Crystal, Symmetry, Case, Functional, Remark, Defect formation energy [eV]
In5AlAs4Sb2, P3m1, "neutral interstitial F atom, 36-atom cell, chemical potentials of the pure elements", r²SCAN, -, -2.65
Rh, Fm-3m, "neutral N interstitial, 27-atom cell, from the pure elements", r²SCAN, -, 1.76
sodium lithium cobalt hydride Na2LiCoH6, P-3m1, "neutral interstitial O atom, 60-atom cell, chemical potentials of the pure elements", GGA-PBEsol, -, -2.58
Cu3Ga3Se2Te4, Cc, "neutral Te vacancy defect (site 4 of 4), 24-atom cell, chemical potentials of the pure elements", r²SCAN, -, 2.42
iron antimonide Fe5Sb4, I4/m, "neutral Fe self-interstitial, 27-site supercell, μ_Fe at the Fe-rich limit", GGA-PBEsol, -, 0.79
titanium tantalum carbide Ti3TaC, C2/m, "neutral Ta vacancy defect, 30-atom cell, chemical potentials of the pure elements", HSE, doubtful: it includes the strain energy of another functional's geometry, 2.86
TiGaF6, R-3, "neutral Cu interstitial, 32-atom cell, from the pure elements", PET-OMat-S (machine-learned potential), -, 2.83
lithium strontium silver oxide LiSr2AgO4, P4/mmm, "neutral Li vacancy defect, 32-atom cell, chemical potentials of the pure elements", HSE, doubtful: it includes the strain energy of another functional's geometry, 4.70
strontium calcium molybdenum nitride Sr2CaMoN4, Pmn21, "neutral Ca on the Sr site, 32-atom cell, chemical potentials of the pure elements", r²SCAN, -, -0.34
InAlP2, Pmm2, "neutral O interstitial, 24-atom cell, from the pure elements", AM05, doubtful: it includes the strain energy of another functional's geometry, -1.98
In3Ga3P4As2, Pmm2, "neutral As vacancy defect (next to 2 Ga and 2 In), 24-atom cell, chemical potentials of the pure elements", N12, doubtful: it includes the strain energy of another functional's geometry, 2.52
lanthanum cobalt nitride LaCoN3, C2/m, "neutral interstitial F atom, 30-atom cell, chemical potentials of the pure elements", r²SCAN, -, -4.35
La5CSe4, I4, "neutral H interstitial, 40-atom cell, from the pure elements", GGA-PBEsol, -, -0.57
Ti-Nb-Zn-Sn compound TiNbZnSn, Pmmm, "neutral Nb vacancy defect, 32-atom cell, chemical potentials of the pure elements", optPBE-vdW, doubtful: it includes the strain energy of another functional's geometry, 0.56
Sn3Sb4, P-43m, "neutral Sb interstitial, 28-atom cell, Sb-rich", TPSS, doubtful: it includes the strain energy of another functional's geometry, 1.11
TlSbO3, R-3, "neutral Sb self-interstitial, 30-atom cell, chemical potentials of the pure elements", DFT-LDA, doubtful: it includes the strain energy of another functional's geometry, 1.86
Au3Cu5Sn8, P3m1, "neutral Au vacancy (site 1 of 3), 48-atom cell, from the pure elements", r²SCAN+D3(BJ)-ATM, doubtful: it includes the strain energy of another functional's geometry, 1.14
Ta2W2S3Se5, Pm, "neutral W vacancy defect (next to 1 S and 5 Se), 24-atom cell, chemical potentials of the pure elements", TM, doubtful: it includes the strain energy of another functional's geometry, 4.81
niobium nickel arsenide Nb4NiAs, P4/mcc, "neutral As vacancy defect, 24-atom cell, chemical potentials of the pure elements", HSE, doubtful: it includes the strain energy of another functional's geometry, 2.55
Ta-Nb-W-Al compound TaNbWAl9, Fmm2, "neutral W on the Al site (next to 8 Al, 2 Nb and 2 Ta), 36-atom cell, chemical potentials of the pure elements", rev-vdW-DF2, doubtful: it includes the strain energy of another functional's geometry, 1.82
double perovskite Cs2NaSbCl6, -, "neutral Na self-interstitial, 30-atom cell, chemical potentials of the pure elements", r²SCAN, -, -0.18
La-Rh-In compound LaRhIn, P31m, "neutral La on the In site, 27-atom cell, chemical potentials of the pure elements", HSE, doubtful: it includes the strain energy of another functional's geometry, 0.41
Zr-Pt-Zn compound ZrPt5Zn4, P4/mmm, "neutral Pt self-interstitial, 40-atom cell, chemical potentials of the pure elements", PET-OMat-S (machine-learned potential), -, 4.11
potassium sodium zinc oxide KNaZn3O4, Cm, "neutral O vacancy defect (next to 3 Zn), 27-atom cell, chemical potentials of the pure elements", GGA-PBEsol, -, 3.70